film of CsAuCl3(112) on copper gallium sulfide (110) by r²SCAN+rVV10 with HSE06 band edges => valence band offset of the film with respect to the substrate -0.142 eV, conduction band offset of the film with respect to the substrate -1.49 eV
TiW(100) [bcc (100)]/silica(001) (P41212) interface by r²SCAN+rVV10 with HSE06 band edges (remark: this method failed a lab check: a barrier's change between two metals on one substrate) => ΦBn 2.99 eV, ΦBp 4.57 eV
P63/mmc BaNiO3(10-10) on R-3 La4Ti3O12(0001) by r²SCAN+rVV10 with HSE06 band edges => valence band offset of the film with respect to the substrate -0.260 eV, conduction band offset of the film with respect to the substrate -1.56 eV
cadmium cyanamide (01-12) on a tungsten diselenide (0001) substrate by r²SCAN+rVV10 => ideal work of separation 0.373 J/m2, shortest interatomic distance across the interface 3.12 Å, interfacial dipole energy 0.0667 eV
film of SrTiN2(001) on silicon(100) by r²SCAN+rVV10 with HSE06 band edges => valence band offset of the film with respect to the substrate -1.04 eV, conduction band offset of the film with respect to the substrate -0.236 eV
film of rhombohedral alumina(01-12) on yttrium orthoaluminate (110) by r²SCAN+rVV10 with HSE06 band edges => valence band offset of the film with respect to the substrate 0.599 eV, conduction band offset of the film with respect to the substrate 1.44 eV
R-3m BaNiF6(10-10) on Fd-3m Lu2Ti2O7(100) by r²SCAN+rVV10 with HSE06 band edges => valence band offset of the film with respect to the substrate -2.24 eV, conduction band offset of the film with respect to the substrate -2.53 eV
titanium trialuminide (112)/monoclinic alumina(100) interface by r²SCAN+rVV10 with HSE06 band edges (remark: this method failed a lab check: a barrier's change between two metals on one substrate) => ΦBn 2.37 eV, ΦBp 4.27 eV
hexagonal carbon(0001) on a calcium cyanamide (01-12) substrate by r²SCAN+rVV10 => shortest interatomic distance across the interface 3.07 Å, interfacial dipole energy -0.299 eV
film of rubidium hexachlorotellurate (110) on gallium arsenide (110) by r²SCAN+rVV10 with HSE06 band edges => valence band offset of the film with respect to the substrate -2.45 eV, conduction band offset of the film with respect to the substrate -0.679 eV
P63/m Nb3Te4(10-10) on Fm-3m Al(100) by r²SCAN+rVV10 => ideal work of separation 1.32 J/m2, shortest interatomic distance across the interface 2.68 Å, junction contact potential -0.512 eV
aluminum(111) on a Bi2Te2S(0001) substrate by r²SCAN+rVV10 => shortest interatomic distance across the interface 2.98 Å, interfacial dipole energy -0.212 eV